Calculated properties

Compound  Symmetry  Case  Method  Remark  Formation energy [eV per atom]  expt.
CdI2-type HfSe2  -  freestanding sheet, layer number N = 1  r²SCAN  doubtful: it includes the strain energy of another functional's geometry  -1.5  -
wolframite-type InNbO4  -  -  MACE-MPA-0 (machine-learned potential)  -  -2.3  -
In6P2As2BiSb  C2  -  SevenNet-0 (machine-learned potential)  -  -0.1  -
Mo2S2SeTe  Cm  freestanding sheet, layer number N = 1  LDA  doubtful: it includes the strain energy of another functional's geometry  -0.7  -
AlInPAs  I212121  -  PBEsol  -  -0.3  -
BaSrHf2O6  Cmmm  -  r²SCAN  -  -3.7  -
WMoS2Te2  Cm  freestanding sheet, layer number N = 1  PET-OMAD-S+D3(BJ) (machine-learned potential)  -  -0.4  -
Cd2Zn2S3Te  P3m1  -  PBEsol  -  -0.6  -
AuP2I  Pmma  -  PBEsol  -  0.0  -
Na4Ag4Se2TeS  I4mm  -  LDA  -  -0.6  -
Sn3Si2CGe4  Imm2  -  PBEsol  -  0.2  -
VWCo2Si2  Pmc21  -  PET-OMat-S (machine-learned potential)  -  -0.5  -
Sr2HfTiO6  I4/m  -  PBE  -  -3.3  -
TiSnSe4  P2/m  sheet, 1 layer  LDA  doubtful: it includes the strain energy of another functional's geometry  -0.6  -
In2SiGeO7  Imma  -  r²SCAN  -  -2.1  -
HfZrSi2C4  Cm  -  r²SCAN+rVV10  -  -0.2  -
1T-TaS2  P-3m1  freestanding sheet, layer number N = 1  PBE+D3(BJ)  -  -1.0  -
HfZrNiP  P21/m  -  PBEsol  doubtful: it includes the strain energy of another functional's geometry  -1.1  -
Cd2MgSe3  I-4m2  -  LDA  doubtful: it includes the strain energy of another functional's geometry  -0.7  -
CdSnTe3  R3m  -  MACE-MPA-0 (machine-learned potential)  -  -0.2  -
MgZnO2  R-3m  -  PBE  doubtful: it includes the strain energy of another functional's geometry  -2.1  -
Sc2Ge2S5  P-3m1  -  LAK  doubtful: it includes the strain energy of another functional's geometry  -1.2  -
Cs2Ag4Cl4IBr  Pm  -  PET-OMat-S+D3(BJ) (machine-learned potential)  -  -1.1  -
CdZn3O4  Cm  -  PBEsol  -  -1.3  -
MgTiNi2Bi2  R3m  -  MACE-MPA-0 (machine-learned potential)  -  -0.2  -
NbMo2WSe8  Pmm2  -  PET-OMat-S (machine-learned potential)  doubtful: it includes the strain energy of another functional's geometry  -0.7  -
TiCoNiAl  P4mm  -  PBE  doubtful: it includes the strain energy of another functional's geometry  -0.5  -
α-quartz SiO2  P3121  -  PBE  -  -2.7  formation enthalpy = -910.9 kJ/mol (low quartz (α-quartz), 298 K)
MgCd3O4  Pm  -  PBEsol  -  -1.4  -
HfZrTi2Ge4Si4  C2  -  RPBE  doubtful: it includes the strain energy of another functional's geometry  -0.4  -
CoPdPt2Ge2Si2  I4mm  -  PBE  doubtful: it includes the strain energy of another functional's geometry  -0.3  -
W2MoSi6  C222  -  PBEsol  -  -0.4  -